{"formula": "rhombohedral Cu3MoAsSe3", "sg": "R3m", "xc": "r²SCAN, harmonic", "softest optical mode frequency at the Γ point (r2SCAN, negative for an unstable mode) [cm-1]": 80, "highest q = 0 phonon frequency from the analytic part of the r2SCAN dynamical matrix [cm-1]": 324, "lowest cell-doubling phonon frequency (r2SCAN, negative if imaginary) [cm-1]": 40, "softest unstable phonon frequency calculated with the r2SCAN functional (negative, or 0 if there is none) [cm-1]": 0, "ω_max (r2SCAN) [cm-1]": 328, "centre of gravity of the r²SCAN vibrational density of states [cm-1]": 169}
{"formula": "pyrochlore Lu2Ti2O7", "sg": "Fd-3m", "xc": "r²SCAN, harmonic", "softest optical mode frequency at the Γ point (r2SCAN, negative for an unstable mode) [cm-1]": -18, "highest q = 0 phonon frequency from the analytic part of the r2SCAN dynamical matrix [cm-1]": 802, "lowest cell-doubling phonon frequency (r2SCAN, negative if imaginary) [cm-1]": -11, "softest unstable phonon frequency calculated with the r2SCAN functional (negative, or 0 if there is none) [cm-1]": -18, "ω_max (r2SCAN) [cm-1]": 831}
{"formula": "AgRhS2", "sg": "R-3m", "xc": "r²SCAN, harmonic", "softest optical mode frequency at the Γ point (r2SCAN, negative for an unstable mode) [cm-1]": 66, "highest q = 0 phonon frequency from the analytic part of the r2SCAN dynamical matrix [cm-1]": 399, "lowest cell-doubling phonon frequency (r2SCAN, negative if imaginary) [cm-1]": -21, "softest unstable phonon frequency calculated with the r2SCAN functional (negative, or 0 if there is none) [cm-1]": -21, "ω_max (r2SCAN) [cm-1]": 412}
{"formula": "cubic Ba3GeO", "sg": "Im-3", "xc": "r²SCAN+rVV10, harmonic", "softest optical mode frequency at the Γ point (r2SCAN, negative for an unstable mode) [cm-1]": 13, "highest q = 0 phonon frequency from the analytic part of the r2SCAN dynamical matrix [cm-1]": 298, "lowest cell-doubling phonon frequency (r2SCAN, negative if imaginary) [cm-1]": -18, "ω_max (r2SCAN) [cm-1]": 312}
{"formula": "tetragonal BaLaPd4Ge2Si2", "sg": "P4/mmm", "xc": "r²SCAN, harmonic", "softest optical mode frequency at the Γ point (r2SCAN, negative for an unstable mode) [cm-1]": 63, "highest q = 0 phonon frequency from the analytic part of the r2SCAN dynamical matrix [cm-1]": 342, "lowest cell-doubling phonon frequency (r2SCAN, negative if imaginary) [cm-1]": 16, "softest unstable phonon frequency calculated with the r2SCAN functional (negative, or 0 if there is none) [cm-1]": 0, "ω_max (r2SCAN) [cm-1]": 342, "centre of gravity of the r²SCAN vibrational density of states [cm-1]": 141}
{"formula": "tetragonal CsTa28Nb16Bi8", "sg": "P4/mmm", "case": "element: Cs", "xc": "r²SCAN, harmonic", "softest optical mode frequency at the Γ point (r2SCAN, negative for an unstable mode) [cm-1]": 17, "highest q = 0 phonon frequency from the analytic part of the r2SCAN dynamical matrix [cm-1]": 229, "lowest cell-doubling phonon frequency (r2SCAN, negative if imaginary) [cm-1]": 4, "softest unstable phonon frequency calculated with the r2SCAN functional (negative, or 0 if there is none) [cm-1]": 0, "ω_max (r2SCAN) [cm-1]": 230, "centre of gravity of the r²SCAN vibrational density of states [cm-1]": 124}
{"formula": "tetragonal TbCrSi", "sg": "P4/nmm", "xc": "r²SCAN, harmonic", "softest optical mode frequency at the Γ point (r2SCAN, negative for an unstable mode) [cm-1]": 98, "highest q = 0 phonon frequency from the analytic part of the r2SCAN dynamical matrix [cm-1]": 304, "lowest cell-doubling phonon frequency (r2SCAN, negative if imaginary) [cm-1]": 57, "softest unstable phonon frequency calculated with the r2SCAN functional (negative, or 0 if there is none) [cm-1]": 0, "ω_max (r2SCAN) [cm-1]": 319, "centre of gravity of the r²SCAN vibrational density of states [cm-1]": 185}
{"formula": "orthorhombic VSb", "sg": "Cmcm", "xc": "r²SCAN, harmonic", "softest optical mode frequency at the Γ point (r2SCAN, negative for an unstable mode) [cm-1]": 129, "highest q = 0 phonon frequency from the analytic part of the r2SCAN dynamical matrix [cm-1]": 262, "lowest cell-doubling phonon frequency (r2SCAN, negative if imaginary) [cm-1]": 61, "softest unstable phonon frequency calculated with the r2SCAN functional (negative, or 0 if there is none) [cm-1]": 0, "ω_max (r2SCAN) [cm-1]": 271, "centre of gravity of the r²SCAN vibrational density of states [cm-1]": 168}
{"formula": "CrPaO5", "sg": "P21/c", "xc": "harmonic phonons (r²SCAN, with PBEsol+U's Born charges)", "softest optical mode frequency at the Γ point (r2SCAN, negative for an unstable mode) [cm-1]": 51, "highest q = 0 phonon frequency from the analytic part of the r2SCAN dynamical matrix [cm-1]": 1065, "lowest cell-doubling phonon frequency (r2SCAN, negative if imaginary) [cm-1]": 32, "softest unstable phonon frequency calculated with the r2SCAN functional (negative, or 0 if there is none) [cm-1]": 0, "ω_max (r2SCAN) [cm-1]": 1104, "centre of gravity of the r²SCAN vibrational density of states [cm-1]": 370}
{"formula": "tetragonal Ba10CuB5N12", "sg": "P42/m", "xc": "r²SCAN+rVV10, harmonic", "softest optical mode frequency at the Γ point (r2SCAN, negative for an unstable mode) [cm-1]": -17, "highest q = 0 phonon frequency from the analytic part of the r2SCAN dynamical matrix [cm-1]": 1699, "lowest cell-doubling phonon frequency (r2SCAN, negative if imaginary) [cm-1]": -6, "softest unstable phonon frequency calculated with the r2SCAN functional (negative, or 0 if there is none) [cm-1]": -17, "ω_max (r2SCAN) [cm-1]": 1699}
{"formula": "PtZnSi", "sg": "F-43m", "xc": "r²SCAN, harmonic", "softest optical mode frequency at the Γ point (r2SCAN, negative for an unstable mode) [cm-1]": 190, "highest q = 0 phonon frequency from the analytic part of the r2SCAN dynamical matrix [cm-1]": 237, "lowest cell-doubling phonon frequency (r2SCAN, negative if imaginary) [cm-1]": 35, "softest unstable phonon frequency calculated with the r2SCAN functional (negative, or 0 if there is none) [cm-1]": 0, "ω_max (r2SCAN) [cm-1]": 282, "centre of gravity of the r²SCAN vibrational density of states [cm-1]": 167}
{"formula": "monoclinic Ba2As7Br", "sg": "P21/m", "xc": "r²SCAN, harmonic", "softest optical mode frequency at the Γ point (r2SCAN, negative for an unstable mode) [cm-1]": 28, "highest q = 0 phonon frequency from the analytic part of the r2SCAN dynamical matrix [cm-1]": 271, "lowest cell-doubling phonon frequency (r2SCAN, negative if imaginary) [cm-1]": 17, "softest unstable phonon frequency calculated with the r2SCAN functional (negative, or 0 if there is none) [cm-1]": 0, "ω_max (r2SCAN) [cm-1]": 272, "centre of gravity of the r²SCAN vibrational density of states [cm-1]": 131}